{"compound": "tetragonal Co5Pt4", "space_group": "I4/mmm", "system": "(110) slab, 11.1 Å thick film", "method": "HSE06", "largest local magnetic moment (spin contribution) [Bohr magnetons]": 2.369}